DFT results

Within LDA on r2SCAN+rVV10 geometries, a free-standing (100) film of 6 cation layers cut from antipolar orthorhombic (Pbca) HfO2 (indexed on a 10.0 × 5.2 × 5.0 Å cell, with 1 H2O taken up on each face per 26 Å² cell) (remark: the same calculation in r2SCAN+rVV10 missed its lab check; the bare film is only metastable) is found to have a ΔE_ads per H2O vs. the bare slab (exothermic if negative) of -2.315 eV.
Al atom migration along the coincidence-matched Rh(111)/TiN(111) heterointerface with Ti-terminated TiN (matched at 16:13 surface cells, rotated by 13.9°, TiN strained by -0.4% and -0.4%) was studied in DFT (r2SCAN) (remark: this method missed its lab check; an idealized interface), where its energy of Al in the substitutional position above its ground-state configuration there equals 0.00 eV.
Within hybrid DFT (HSE06), Ir at an interstitial site in β-N4Si3 (charge +1, spin 1, about S6 symmetry) is found to have a spin population summed over all Ir atoms of 1.57 electrons, a spin population summed over all N atoms of 0.43 electrons and a spin population summed over all Si atoms of 0.00 electrons.
Within ωB97M-V/SMD//B3LYP-D4, the cleavage of the Mo–O bond by aqueous F⁻ in the MoO2(OH)-OMoO2OH cluster model of MoO3 (1 further explicit water, etchant at 1 mol/L, a path on which the metal first binds the new group) (remark: this method missed its lab check; the metal has fewer neighbors than in many solids, so may react far more easily than its film; the metal may hold too few waters; with so few waters the barrier may be far off; ωB97M-V's barriers on metals are below measured ones; forms with a further bridge, which can be much lower, were left out) is found to have an activation free energy at 25 °C (largest rise from the reactants or any earlier minimum) of 40.0 kJ/mol and a log10 of the Eyring rate constant per bond (s⁻¹) at 25 °C and 1 M etchant of 5.8.
Within rev-vdW-DF2, the band of the rock of NH2 bonded to two Mo (mixed with the twist of NH2 bonded to two Mo; the higher in wavenumber of 2 such; one mode per cell) at the reacting site after the step NH3 → NH2* + H* (NH3 dissociates at a bond to H) on Mo(110), with half a layer of O in threefold hollows (2×1) (1.1 nm² cell) (remark: not checked against measurements; the product may have lower forms) is found to have an out-of-plane IR intensity per cell of 0.0 km/mol.
A free-standing 1.08 nm diameter [2-1-10] nanowire of Ni2Al3 in P-3m1 (27 atoms per repeat, as Al16Ni11, 300 K, current along the wire) was studied in PBEsol on rescaled r2SCAN geometries (remark: not checked against measurements), where its Sharvin conductance equals 6.25 G₀, its ballistic electrical conductance divided by cross-section area equals 0.532 ×10¹⁵ S/m², its per-area ballistic conductance ratio (G/A)/(G/A)_bulk equals 0.892 and its electrical conductivity normalized to the bulk value for the same constant relaxation time equals 0.496.
Within transition-state theory with Eckart tunneling on ωB97M-V//ωB97X-D3(BJ), the protolytic elimination of HCl from SnHCl3 + H2 to form SnH2Cl2 in the gas phase (remark: this method missed its lab check on rates) is found to have a base-10 logarithm of the high-pressure-limit probability of reaction per collision at 100 °C of -28.8, a base-10 logarithm of the high-pressure-limit probability of reaction per collision at 200 °C of -23.4, a base-10 logarithm of the high-pressure-limit probability of reaction per collision at 300 °C of -19.8 and a base-10 logarithm of the high-pressure-limit probability of reaction per collision at 400 °C of -17.2.
A C atom (bonded to H and 2 C; one of 2 alike) of intact adsorbed MgCp2 on clean (110) surface of GaAs (coverage 0.74 per nm²) was studied in PBEsol ΔSCF on r2SCAN+rVV10 geometries (remark: its lab check passed, but had no case like this; partly dissociated, with a bond stretched by over 18%), where its BE(C 1s) relative to E_vac of the surface prior to adsorption (single-line experimental calibration) equals 288.83 eV.
The band of the Si-O stretch of OH bonded to Si (mixed with the motion of the slab's own bonds; 3 modes per cell) at the reacting site after the step Mo(CO)6 → Mo(CO)5* + CO on α-cristobalite SiO2(101) surface with 4.9 single silanol groups per nm² (1.6 nm² cell) was studied in rev-vdW-DF2 (remark: such values missed their lab check in r2SCAN+rVV10; the product may have lower forms), where its mean harmonic wavenumber weighted by IR intensity equals 921 cm⁻¹.
A Zn atom (bonded to 5 O; to 6 O without the defect; 2.73 Å from the defect) at interstitial H (charge +1; as a hydroxyl; nearest metals Ga at 2.4 Å, Ga at 2.4 Å, Zn at 2.6 Å, Zn at 2.7 Å and In at 2.8 Å) in amorphous InGaZnO_x (In/Ga/Zn molar ratio 1/2/1) was studied in LAK on r2SCAN geometries (remark: such values missed their lab check; a learned potential made the glass), where its ⁶⁷Zn C_Q equals -19.8 MHz.
Within LAK on r2SCAN geometries, an O atom (bonded to 4 In; 3.93 Å from the defect) at an O vacancy (charge +2; the missing O was bonded to 3 In; nearest metals In at 1.9 Å, In at 2.2 Å, In at 2.5 Å, In at 3.0 Å and In at 3.2 Å) in amorphous indium-zinc oxide (2:1 In:Zn) (remark: such values missed their lab check; a learned potential made the glass) is found to have an oxygen-17 quadrupolar coupling C_Q of 2.26 MHz.
the splitting of surface-bound MoO2Br2 into adsorbed MoO2Br and one bromine adatom on the silicon-terminated (112) face of tetragonal MoSi2 precovered with 7.3 hydrogen atoms per square nanometer (1.24 nm² cell) was studied in harmonic transition-state theory on RPBE//rev-vdW-DF2 (remark: the surface itself rearranges; the layer rearranges into a higher form than its reference, and a lower one may exist; the saddle has no imaginary mode on a rigid slab; may be too fast, as any rise to the separated fragments isn't counted), where its log10 of the forward rate coefficient in s⁻¹ at 200 °C equals 3.8, its log10 of the forward rate coefficient in s⁻¹ at 300 °C equals 5.3 and its log10 of the forward rate coefficient in s⁻¹ at 400 °C equals 6.4.